{"formula": "the gas-phase reaction AuCl(SMe2) → AuCl + Me2S", "xc": "PBE0-D3(BJ)", "Au-S distance to the leaving ligand in the reactant [Å]": 2.254, "total Wiberg-Mayer bond order to the leaving ligand": 0.49, "relaxed force constant of the bond that breaks [N/m]": 188, "Bader charge on the leaving ligand in the reactant [e]": 0.30, "electronic dissociation energy to unrelaxed fragments [kJ/mol]": 222}